When the band of the antisymmetric Si-O stretch of O bonded to Mo and Si (one mode per cell) at the reacting site after the step O-H* + (O)2MoCl3* → (O)3MoCl2* + HCl (earlier: MoCl5 binds at O-H and loses Cl as HCl, then the grafted group loses Cl as HCl to another O-H) on amorphous SiO2 with 4.1 OH per nm² (1.5 nm² cell) is calculated with r2SCAN+rVV10 (remark: not checked against measurements; one small patch, and a learned potential made the glass; the product may have lower forms), the infrared intensity I⊥ (per cell, field perpendicular to the surface plane) is 2.0 km/mol.